Simulation summary

r²SCAN+U run on FeTi3TaO10 [P4_2nm, No. 102] finished: volume = 10.7 Å^3/atom